When Cl_i in TaN [P-6m2] (energetically most favorable site, Cl dislodges N and takes its place, 6 Ta and 4 N around Cl, host N moved off regular sites) is calculated with r²SCAN, the shortest Cl-Ta interatomic distance is 2.25 Å, the shortest Cl-N interatomic distance is 2.30 Å and the off-center displacement of Cl from the vacancy at the nearest ideal N site is 0.14 Å.